a C vacancy near the interface of SiO2 on the polar faces of 4H-SiC (model 3), 5.8 Å into the 4H-SiC from interface 2, the C face, (000-1), of 4H-SiC against SiO2, at a site bonded to 4 Si
functional: HISS
remark: one site in one model; the same calculation in HSE06 missed its lab check
E(+2/+1) − EV in terms of the 4H-SiC valence band edge: 1.80 eV
E(+1/0) − EV in terms of the 4H-SiC valence band edge: 1.91 eV
E(0/-2) − EV in terms of the 4H-SiC valence band edge: 3.21 eV